| Compound | Symmetry | System | Theory | Remark | Electron band mass [m_0] | measured |
|---|---|---|---|---|---|---|
| Al2YLaO6 | I-42m | uniaxial [100] strain of -1.2% | PBE | - | 0.63 | - |
| β-Li3AsO4 | - | +2.4% strain along the [001] axis, no transverse cell relaxation | LDA | - | 0.60 | - |
| Lu2Te3 | R-3c | - | TPSS | doubtful: the result may have an error that comes from the set-up or the analysis | 0.38 | - |
| PtHfS4 | P2/m | - | LDA | - | 0.42 | - |
| Al5PAs2Sb2 | Cm | - | mBJ | - | 0.41 | - |
| 6H-SiC | P63mc | +1% biaxial strain in the (0001) plane | r²SCAN | - | 0.45 | unstrained SiC (6H, P63mc): electron mass 0.61 m_e |
| Rb2CaH2Cl2 | P4/mmm | - | r²SCAN+D3(BJ) | - | 0.89 | - |
| PbSiP2 | R3m | - | r²SCAN+rVV10 | - | 0.33 | - |
| ZrSi4GeN8 | I-4 | ε_biax = +1.6% in the (001) plane | GFN1-xTB (tight binding) | - | 1.10 | - |
| cubic perovskite TiSrO3 | - | cell parameters taken from BaTiO3 | AM05 | - | 0.56 | TiSrO3 (Pm-3m): electron mass 1.3 m_e (density-of-states, degenerate n-type, Schottky barrier tunnelling) |
| Ti3GeO8 | P2 | cell parameters taken from Sn3GeO8 | PBEsol | - | 1.43 | - |
| Sn2GeSi3N8 | Pm | uniaxial [001] strain of +2.4% | PBE | - | 0.31 | - |
| CuKO | I4/mmm | - | LDA | - | 0.54 | - |
| Mo3WS8 | P63/mmc | - | rev-vdW-DF2 | - | 0.92 | - |
| Cu4CdMgSi2Se8 | Pm | ε_biax = -2% in the (001) plane | PBEsol | - | 0.10 | - |
| Ca2TiZrO6 | P4/mmm | - | PBEsol | - | 0.58 | - |
| Hf2SrBaO6 | Pmm2 | - | PBE | - | 0.49 | - |
| YScAlN3 | C2/m | - | PBE | - | 0.30 | - |
| WO3 | P21/c | - | r²SCAN | - | 0.47 | - |
| ZnSiO3 | R32 | +4.5% strain along the [11-20] axis, no transverse cell relaxation | PBE | - | 0.30 | - |
| Ta2O5 | C2/m | ε_biax = +1% in the (100) plane | optB86b-vdW | - | 0.73 | - |
| AlScCu2O4 | P-3m1 | - | WC | - | 0.57 | - |
| AlGaIn2S5O | Cm | uniaxial [010] strain of -2.4% | mBJ | - | 0.26 | - |
| ZrPbO3 | P4mm | ε_biax = +1% in the (001) plane | rev-vdW-DF2 | - | 0.32 | - |